Crystal; Space group; System; Method; Remark; Result; experiment
IrCu2Al3; Cmmm; +2.4% isotropic strain within the (001) plane; r²SCAN; -; theoretical band gap Eg 0.0 eV; -
Cu3Au-type Pt3Cd; -; -; SCAN; doubtful; average Fermi velocity 4.218 10⁵ m/s; -
ordered Sn0.5Ge0.5S; Pmn2_1; -; LDA; -; average volume per atom 21 Å³ per atom; -
PtRu3; R-3m; [1-100] axis strained uniaxially by -3%; MACE-MPA-0 (machine-learned potential); -; average volume per atom 14 Å³ per atom; -
Ti2PtNiSi4; Pm; +1% biaxial strain in (001), no Poisson relaxation; LDA; -; "average nearest-neighbor distance ⟨dNN⟩ 2.389 Å; shortest center-to-vertex distance in the Ni coordination polyhedron 2.271 Å; longest Ni bond length in the first coordination shell 2.378 Å"; -
Hf2Zr2WC5; R-3m; +1% isotropic strain within the (0001) plane; PBE; -; near-Fermi-level density of states (DOS, window half-width ≈ 0.2 eV) 0.230 states/eV per atom; -
rutile SnO2; -; -; HSE06; -; theoretical band gap Eg 2.4 eV; band gap = 3.5 eV (approximate)
rhombohedral Bi2Se3; R-3m; +1% biaxial strain in the (0001) plane; PET-OMat-S+D3(BJ) (machine-learned potential); -; "energy relative to the unstrained structure 1.401 meV/atom; mean in-plane normal stress in the tension-positive convention 0.777 GPa"; -